Simulation summary

When one impact of a neutral 25 eV Ar atom on β-Si3N4(0001) with 6.0 NH2 and 6.0 NH per nm², after adding 5.3 HCl per nm² (incident along the normal, on a line that passes 1.56 Å from Cl 2.5 Å above the top and 0.60 Å from H 0.7 Å above the top, slab at 0 K, depths below the host's highest atom, negative above it) is calculated with r²SCAN molecular dynamics (remark: one trajectory, not a mean), the kinetic energy of the projectile at t = 1.2 fs is 25.01 eV, the kinetic energy of the projectile at t = 7.1 fs is 24.89 eV, the kinetic energy of the projectile at t = 13 fs is 24.16 eV, the kinetic energy of the projectile at t = 19 fs is 21.61 eV, the kinetic energy of the projectile at t = 25.3 fs is 18.32 eV and the kinetic energy of the projectile at t = 32.1 fs is 18.13 eV.

When one impact of a neutral 50 eV Ar atom on bare W(110) (incident along the normal, on a line that passes 1.57 Å from W at the top and 1.69 Å from W at the top, slab at 0 K, depths below the host's highest atom, negative above it) is calculated with r²SCAN molecular dynamics (remark: one trajectory, not a mean), the kinetic energy of the projectile at t = 0.8 fs is 50.01 eV, the kinetic energy of the projectile at t = 5 fs is 49.93 eV, the kinetic energy of the projectile at t = 9.2 fs is 49.49 eV, the kinetic energy of the projectile at t = 13.4 fs is 48.14 eV, the kinetic energy of the projectile at t = 17.7 fs is 44.27 eV and the kinetic energy of the projectile at t = 22.4 fs is 32.38 eV.

We ran r²SCAN molecular dynamics on one impact of a neutral 25 eV Ar atom on clean Si(100) (p(2×2), buckled dimers) (tilted 55° from normal incidence, impact parameter 0.80 Å relative to the outermost Si and 1.31 Å relative to Si 1.4 Å under the top, 0 K, depth referenced to the highest host atom (negative above)) (remark: one trajectory, not a mean) and found that its kinetic energy of the projectile at t = 43.6 fs is 10.14 eV, its kinetic energy of the projectile at t = 72.8 fs is 9.08 eV, its kinetic energy of the projectile at t = 102.1 fs is 9.47 eV, its kinetic energy of the projectile at t = 131 fs is 9.25 eV and its kinetic energy of the projectile at t = 160.1 fs is 9.41 eV.